Calculated properties

Within DFT-LDA, Mg+Ge co-substituted rocksalt GaN (cation-site fractions: 8.33% Mg, 8.33% Ge) (stress-free, one quasi-random Ga40Mg4Ge4N48 cell) (remark: not checked against measurements) is found to have a unit-cell parameter a of 4.188 angstrom. Within GGA-PBEsol, layered hexagonal (held flat) AlN with Mg on 25% of the cation sites and Hf on 25% of the cation sites, with the dopants filling adjacent basal planes in turn (stress-free, Al24Mg12Hf12N48 cell) (remark: not checked against measurements) is found to have a unit-cell parameter a of 3.539 angstrom and a c-axis length of 4.243 angstrom. perovskite BaZrO3 with 1 Ga_Zr and 1 Ta_Zr substitutions in 8 formula units (lowest arrangement found, stress-free, space group P4/m, pseudocubic axes a ≤ b ≤ c) was studied in DFT-LDA (remark: not checked against measurements), where its cell parameter a equals 4.102 angstrom, its b-axis lattice constant equals 4.102 angstrom, its cell length c equals 4.122 angstrom, its volume per formula unit equals 69.35 Å3 and its average cation–anion–cation bond angle between linked octahedra equals 174.4 degrees. Within r2SCAN+rVV10, zinc blende BeO with Mg on 16.7% of the cation sites (stress-free, one quasi-random Be40Mg8O48 cell) (remark: not checked against measurements) is found to have a unit-cell parameter a of 3.921 angstrom.